compound & space group & case & method & remark & result & expt. \\
\hline
Cs2AsF5 & I4mm & (100) surface, 16.5 Å film & MS-PBEl & doubtful: it includes the strain energy of another functional's geometry & surface energy 0.12 J/m² & - \\
Rb$_{2}$HOBr & P2$_{1}$/m & (010)-oriented surface, 8.8 Å thick film & DFT-LDA & - & ionization potential 4.93 eV & - \\
zinc blende beryllium monosulfide & F$\bar{4}$3m & Ge$_{\mathrm{S}}$ defect, 1-in-27 replacement & r2SCAN+rVV10 & - & theoretical widest gap near the Fermi level 1.297 eV; theoretical gap between filled and empty levels 0.000 eV & undoped BeS (F-43m): band gap = 5.5 eV \\
Zr-Cu-Al compound ZrCuAl & P$\bar{6}$2m & (10$\bar{1}$0)-oriented surface, 11.3 Å thick film & GGA-PBEsol & - & work function 3.63 eV & - \\
CuSn2GaO4 & C2/m & (100) surface, 11.3 Å film & GGA-PBEsol & - & electron affinity 3.37 eV & - \\
iron thallium sulfide (Fe$_{2}$TlS$_{2}$) & I4/mmm & (100)-oriented surface, 3.6 Å thick film & BEEF-vdW & doubtful & density of states within about 0.2 eV of the Fermi level 0.855 states/eV per atom & - \\
ordered Hf$_{0.75}$Ti$_{0.25}$S$_{1.75}$Se$_{0.25}$ & Cm & neutral V$_{\mathrm{S}}$ defect (site 3 of 7), supercell size: 36 atoms & r2SCAN+D3(BJ) & - & mean outward shift of the defect site's first shell of neighbours 0.358 Å; largest shift of a host atom 0.406 Å & - \\
Ta-W compound Ta$_{13}$W$_{3}$ & Amm2 & neutral H$_{\mathrm{i}}$ defect, supercell size: 32 atoms & r2SCAN+D3(BJ) & - & density of states within about 0.4 eV of the Fermi level 1.016 states/eV per atom & - \\
platinum palladium silver boride (PtPdAgB) & R3m & (11$\bar{2}$0)-oriented surface, 9.2 Å thick film & r²SCAN & - & density of states within about 0.2 eV of the Fermi level 0.301 states/eV per atom & - \\
Hf$_{2}$N$_{2}$O & C2/m & C$_{\mathrm{N}}$ defect (next to 4 Hf and 1 N), 8.33% C doping & GGA-PBEsol & - & theoretical widest gap near the Fermi level 0.835 eV; theoretical gap between filled and empty levels 0.180 eV & - \\
V-Sn compound VSn$_{2}$ & I4/mcm & - & BEEF-vdW & - & density of states within about 0.2 eV of the Fermi level 0.777 states/eV per atom & - \\
full-Heusler HfNi$_{2}$Sn & Fm$\bar{3}$m & (110)-oriented surface, 11.0 Å thick film & r2SCAN+rVV10 & - & work function 4.31 eV & - \\
ordered Cd$_{0.5}$Zn$_{0.5}$S$_{0.75}$Se$_{0.25}$ & Fmm2 & - & r2SCANh & - & theoretical widest gap near the Fermi level 2.309 eV; theoretical gap between filled and empty levels 2.309 eV & - \\
calcium iridium boride (Ca$_{3}$Ir$_{2}$B) & C2/c & (110)-oriented surface, 12.2 Å thick film & GGA-PBEsol & - & density of states within about 0.2 eV of the Fermi level 0.411 states/eV per atom & - \\
Sr2Pd3 & C2/c & - & r²SCAN & - & density of states within about 0.4 eV of the Fermi level 0.282 states/eV per atom & - \\
palladium selenide (Pd$_{5}$Se$_{2}$) & P$\bar{1}$ & I$_{\mathrm{Se}}$ defect, 1-in-8 replacement & r2SCAN+SOC & doubtful: it includes the strain energy of another functional's geometry & substitution energy 1.16 eV & - \\
Sc$_{8}$P$_{3}$S$_{4}$ & C2/m & neutral V$_{\mathrm{P}}$ defect (site 2 of 2), 30-atom supercell, referenced to the pure elements & DFT-LDA & doubtful: it includes the strain energy of another functional's geometry & formation energy 3.78 eV & - \\
strontium platinum antimonide (SrPt$_{5}$Sb) & P$\bar{1}$ & neutral V$_{\mathrm{Sr}}$ defect (18-fold site), 42-atom supercell, referenced to the pure elements & r2SCAN+SOC & doubtful: it includes the strain energy of another functional's geometry & formation energy 4.33 eV & - \\
Hf5Ru4Ni & P4/mmm & - & r2SCAN+rVV10 & - & theoretical band gap 0.00 eV & - \\
tungsten nickel silicide (WNiSi) & - & (001) film, ≈10-Å-thick layer with the outermost W substituted by Co, indices in the ordered crystal's lattice basis & DFT-LDA & - & net magnetic moment 0.00 μB per atom & - \\
Y-Pt-Ga compound YPt$_{6}$Ga & P4/mmm & Li$_{\mathrm{Ga}}$ defect, 1-in-4 replacement & r²SCAN & - & density of states within about 0.4 eV of the Fermi level 0.629 states/eV per atom & - \\
KTlTeSe$_{4}$ & Cm & neutral V$_{\mathrm{Te}}$ defect, supercell size: 28 atoms & GGA-PBEsol & - & theoretical widest gap near the Fermi level 0.403 eV; theoretical gap between filled and empty levels 0.000 eV & - \\
Ag-Cu compound Ag$_{3}$Cu$_{4}$ & I4/mmm & (100)-oriented surface, 5.7 Å thick film & DFT-LDA & doubtful: the cells may differ in a second way, such as a distortion that only some of them made, so their differences needn't come from the stated change & work function 4.50 eV & - \\
Sc$_{6}$Se$_{2}$S$_{3}$ & C2/m & (010)-oriented surface, 11.0 Å thick film & HSE & - & theoretical band gap 0.00 eV & - \\